Simulation summary

r2SCAN gives the (100) surface of Ba<sub>2</sub>PdSn in P2<sub>1</sub>/m, monoclinic (remark: perhaps lowered by a distortion) a surface energy of 0.6 J/m².
r2SCAN+rVV10 gives Ba3Bi2Se6 in C2/m a shear modulus of 17 GPa and a Young's modulus of 46 GPa.
r2SCAN gives Rb<sub>2</sub>CaHgF<sub>6</sub> in P2<sub>1</sub>/m, monoclinic a volume of 18 Å³ per atom.
r2SCAN gives Ag<sub>2</sub>MgO<sub>4</sub> in I4<sub>1</sub>/a, tetragonal a density of 6.34 g/cm³, an energy above competing phases of 89 meV/atom and a cohesive energy of 3.53 eV/atom.
r2SCAN predicts that the (0001) surface of Sr<sub>2</sub>Th<sub>3</sub>CSb<sub>3</sub> in P6<sub>3</sub>/mcm, hexagonal has a work function of 2.3 eV.
HSE06, as a correction to r2SCAN+rVV10 predicts that the (001) surface of Ge11Se20F4 in P-4 has an ionisation energy by HSE06 of 7.78 eV and an electron affinity by HSE06 of 5.27 eV.
r2SCAN gives Mo<sub>3</sub>ReSi<sub>8</sub> in Pm, monoclinic a volume of 14 Å³ per atom.
r2SCAN+rVV10 predicts that LiMgGeO<sub>2</sub>(BO<sub>3</sub>) in Pbam, orthorhombic has a volume of 9 Å³ per atom.
r2SCAN+rVV10 gives SrPdO<sub>3</sub> in Pnma, orthorhombic a shear modulus of 67 GPa and a Young's modulus of 173 GPa.
r2SCAN predicts that BaTiGe3O9 in P-6c2 has a density of 4.40 g/cm³, an energy above competing phases of 22 meV/atom and a cohesive energy of 5.50 eV/atom.
r2SCAN predicts that SrCa2O3 in I4/mmm has a magnetic moment of 0.0 μB per atom.
r2SCAN predicts that LiSrBeO(BO<sub>3</sub>) in P31c, trigonal has a magnetic moment of 0.0 μB per atom.
PET-OMAD, anharmonic (SCPH), on a structure that the potential relaxed and DFT didn't predicts that Y<sub>4</sub>Ta<sub>12</sub>O<sub>35</sub>S in Cm, monoclinic (temperature: 300) has an anharmonicity σ, without zero-point motion, at 300 K by SCPH in a learned potential of 0.21.
r2SCAN gives a neutral Pb vacancy defect in Rb<sub>7</sub>LiPb<sub>8</sub>O<sub>12</sub> in P1, triclinic a change of the net moment by a vacancy of 1.29 μB.
r2SCAN predicts that Cs<sub>2</sub>La<sub>2</sub>Ti<sub>3</sub>O<sub>10</sub> in P2<sub>1</sub>/c, monoclinic has a formation energy of -3.3 eV per atom.
HSE06 predicts that PtSbAs in Pbca, orthorhombic has a calculated least direct gap of 0.57 eV and a calculated band gap with spin-orbit coupling of 0.26 eV.